Calculated properties

Q: What does transition-state theory on RPBE//r²SCAN+rVV10 give for the reaction Si-H* + SiH3(NSi2H6) → Si-SiH3* + disilazane (ligand exchange on a hydrogen-ended surface) on H:Si(100)-2×1 with both atoms of every dimer singly terminated (1.18 nm² supercell) (remark: not checked against measurements)?
A: The log10 reaction rate (s⁻¹ per free site, from the gas, 1 Torr, 100 °C) is -29.0, the log10 reaction rate (s⁻¹ per free site, from the gas, 1 Torr, 200 °C) is -22.9, the log10 reaction rate (s⁻¹ per free site, from the gas, 1 Torr, 300 °C) is -18.9 and the log10 reaction rate (s⁻¹ per free site, from the gas, 1 Torr, 400 °C) is -16.0.

Q: What does transition-state theory on RPBE//r²SCAN+rVV10 give for the reaction O-TaCl4* + H → O-TaCl3* + HCl (ligand's removal by a hydrogen atom; following O-H* + TaCl5 → O-TaCl4* + HCl; the grafted Ta is bonded to one O and one OH of the surface) on α-cristobalite SiO2(101) with 4.9 single silanols per nm² (1.63 nm² cell) (remark: not checked against measurements)?
A: The log10 reaction rate (s⁻¹ per free site, from the gas, 1 Torr, 100 °C) is 3.2, the log10 reaction rate (s⁻¹ per free site, from the gas, 1 Torr, 200 °C) is 3.7, the log10 reaction rate (s⁻¹ per free site, from the gas, 1 Torr, 300 °C) is 4.0 and the log10 reaction rate (s⁻¹ per free site, from the gas, 1 Torr, 400 °C) is 4.2.